DFT results

compound & space group & system & method & remark & result \\
\hline
tetragonal Ge3 Si2 Sn1 & #119 & +1% uniaxial strain along [001] & PET-OMat-S (machine-learned potential) & - & volume 24.5 Å³ per atom \\
orthorhombic aluminum niobate & #65 & - & DFT-r2SCAN & - & mean electron mass 0.93 electron masses \\
rhombohedral Cd1 Hg3 Se5 Zn1 & #160 & - & DFT-PBEsol & without LO-TO splitting & top optical phonon 215 cm⁻¹ \\
orthorhombic Ca1 Hf2 O6 Pb1 & #44 & - & DFT-r2SCAN & - & hole mass (harmonic mean over directions) 1.776 m_e \\
orthorhombic ordered InP$_{0.5}$Sb$_{0.5}$ & #31 & - & DFT-PBEsol & - & volume 29.6 Å³ per atom \\
cubic Cu7 Ge1 & #225 & - & GFN1-xTB (tight binding) & - & bulk modulus 76 GPa \\
wurtzite indium phosphide & #186 & -3% biaxial strain in the (10-10) plane & Vashishta (force field) & - & energy relative to the unstrained cell 15.68 meV/atom; mean in-plane stress, positive in tension -3.165 GPa \\
orthorhombic Fr2 S3 & #36 & - & rMS-RPBEl & doubtful: it relaxed to a cell whose proportions differ from the given one's by over 8% & hole mass (harmonic mean over directions) 5.467 m_e \\